With SCAN+rVV10, we obtain for SnInAu in No. 131 a formation enthalpy of -0.3 eV/atom.